DFT results

1. gaseous NF2Cl, name: chlorodifluoroamine: ωB97X-D3(BJ) N-F distance (center to ligand) 1.376 Å, N-Cl distance 1.744 Å, Cl-N-F angle 105 degrees, F-N-F angle 102 degrees